aluminium telluride (Imm2) was studied in LDA, where its average volume per atom equals 30 Å³ per atom.
Within r²SCAN+SOC, MgNiTh$_2$N$_4$ (Pmm2) is found to have an average volume per atom of 15 Å³ per atom.
ordered Hf$_{0.5}$Zr$_{0.5}$Au$_4$ (P4/m) was studied in WC (remark: doubtful), where its D(E) averaged from about 0.2 eV below to about 0.2 eV above E$_F$ equals 0.348 states/eV per atom.
Within PBEsol, CdHg$_3$Sn$_4$Se$_4$ (P3m1) is found to have a density ρ of 8.072 g/cm^3, an average nearest-neighbor distance of 2.874 Å, an a of 8.170 Å, a c-axis lattice parameter of 5.356 Å, an average distance d$_{avg}$ from Hg to the 6 nearest atoms of 3.021 Å and an average distance d$_{avg}$ from Cd to the 6 nearest atoms of 2.972 Å.
RhPd (P-3m1) was studied in PBEsol, where its basal-plane resistivity due to electron-phonon scattering at room temperature equals 13.21 μΩ·cm, its e-ph resistivity at room temperature (I ∥ c) equals 13.65 μΩ·cm, its λ equals 0.414 and its electronic mean free path at room temperature equals 4.454 nm.
Within PET-OMAD-S+D3(BJ) (machine-learned potential), 2H-WSe2 (P63/mmc) (+1.2% shear strain between [11-20] and [1-100]) is found to have a lowest zone-centre optic mode frequency (negative when imaginary) of 28.75 cm-1.
Al$_8$Ge (I4/mmm) was studied in r²SCAN, where its ΔH$_f$ equals 0.1 eV atom⁻¹.
MgHfPd2 (P4/mmm) was studied in PBEsol, where its Debye temperature from elastic constants equals 250.9 K.
In3GaAlN5 (R3m) (+1.5% biaxial strain in the (10-10) plane) was studied in B3LYP, where its calculated bandgap energy equals 1.4 eV.
Co$_2$Al$_2$Ge (P$\bar{3}$m1) was studied in PBEsol, where its elastic modulus C$_{33}$ equals 301.5 GPa, its elastic modulus C$_{44}$ equals 101.7 GPa, its Poisson's ratio (Voigt–Reuss–Hill average) equals 0.257, its isotropic aggregate V$_P$ equals 6.850 km s⁻¹, its transverse wave speed c$_T$ in a polycrystalline solid equals 3.918 km s⁻¹ and its Debye temperature from elastic constants equals 548.8 K.
Within HSE06, Ba$_4$Zn$_2$AsP$_3$ (Cm) is found to have a density ρ of 4.829 g/cm^3, an average nearest-neighbor distance of 2.802 Å, an a of 14.83 Å, a b-axis length of 6.448 Å, a c-axis lattice parameter of 6.828 Å and a lattice angle β of the conventional cell of 116.7 °.
AgAuC$_2$N$_2$S$_2$ (Pmn2$_1$) was studied in HSE06, where its average volume per atom equals 22 Å³ per atom.
Within r²SCAN, LiAgPb$_2$I$_6$ (R3) (under 2 GPa) is found to have a relative volume change of -7.647 %.
Mg$_2$HfZr$_7$Zn$_2$ (I4mm) was studied in r²SCAN (remark: without LO-TO splitting), where its highest phonon wavenumber at q = 0 (without LO–TO splitting) equals 236 cm-1.
CaPd2PSi (I4mm) (on the lattice of CaPd2PAs) was studied in r²SCAN, where its D(E) averaged from about 0.2 eV below to about 0.2 eV above E$_F$ equals 0.421 states/eV per atom, its orientationally averaged unscreened plasma frequency equals 4.222 eV, its in-plane Drude plasma frequency equals 3.728 eV, its intraband plasma energy for polarisation parallel to the c axis equals 5.068 eV, its (ρλ)_avg over directions equals 15.93 10⁻¹⁶ Ω m² and its basal-plane ρλ equals 19.32 10⁻¹⁶ Ω m².
Zr$_2$Ta$_2$C$_3$Si (Imm2) was studied in BEEF-vdW (remark: doubtful: it includes the strain energy of another functional's geometry), where its ΔH$_f$ equals -0.4 eV atom⁻¹.
FrRuF6 (R-3) was studied in PBEsol (remark: without LO-TO splitting), where its highest phonon wavenumber at q = 0 (without LO–TO splitting) equals 636 cm-1.
Within PBEsol, RbRhS2 (P-3m1) is found to have an elastic modulus C$_{13}$ of 39.50 GPa, an elastic modulus C$_{33}$ of 117.4 GPa, an elastic modulus C$_{44}$ of 31.58 GPa, a Poisson's ratio (Voigt–Reuss–Hill average) of 0.279, an isotropic aggregate V$_P$ of 4.900 km s⁻¹ and a transverse wave speed c$_T$ in a polycrystalline solid of 2.712 km s⁻¹.
2H-niobium(IV) selenide (+4.5% biaxial strain parallel to (0001)) was studied in r²SCAN+D3(BJ), where its out-of-plane strain normal to (0001) equals -2.295 %.
Within r²SCAN+D3(BJ), SrZnAsI (R$\bar{3}$m) is found to have a ΔH$_f$ of -1.3 eV atom⁻¹.
In$_3$AlAs$_3$Bi (R3m) was studied in HSE06, where its ΔH$_f$ equals -0.3 eV atom⁻¹.
HfW2O8 (P-3m1) (+1.6% biaxial strain in the (0001) plane, other dimensions held) was studied in DD-r²SCANH, where its calculated bandgap energy equals 6.8 eV.
Within r²SCAN+rVV10, Al$_3$AsSb$_2$ (I$\bar{4}$m2) is found to have an average electron effective mass of 0.19 m_e.
When SiC (3C, F-43m) is measured, the smallest direct gap is 6.0 eV (298 K). 21R-carborundum (R3m) was studied in DD-r²SCANH, where its calculated direct band gap equals 4.322 eV.
HfMnAu4 (C2/m) was studied in PET-OMat-S (machine-learned potential), where its bulk modulus equals 135 GPa.
NaPSe$_2$ (R$\bar{3}$m) was studied in PET-OMat-S (machine-learned potential), where its lowest zone-centre optic mode frequency (negative when imaginary) equals -60.63 cm-1.
PdPtSb$_2$ (P$\bar{3}$m1) was studied in r²SCAN, where its density ρ equals 10.89 g/cm^3, its average nearest-neighbor distance equals 2.757 Å, its a equals 4.132 Å, its c-axis lattice parameter equals 5.622 Å and its average distance from the Pt site to its 8 nearest neighbors equals 2.762 Å.
Within r²SCAN, CoNiGeSi$_3$ (R3m) (uniaxial strain ∥ [0001]: +1.6%) (remark: without LO-TO splitting) is found to have a highest phonon wavenumber at q = 0 (without LO–TO splitting) of 368 cm-1.
Within HSE06, Ni5SnSb (P4/mmm) is found to have an average volume per atom of 14 Å³ per atom.
SrIr$_2$As$_2$ (I4/mmm) was studied in OFR2, where its D(E) averaged from about 0.2 eV below to about 0.2 eV above E$_F$ equals 0.416 states/eV per atom.
Within PET-OMAD-S (machine-learned potential), Ga$_2$Al$_2$BN$_5$ (R3m) is found to have a ΔH$_f$ of -0.9 eV atom⁻¹.
ScZrRuCu (F$\bar{4}$3m) was studied in sX-LDA, where its D(E) averaged from about 0.2 eV below to about 0.2 eV above E$_F$ equals 0.514 states/eV per atom.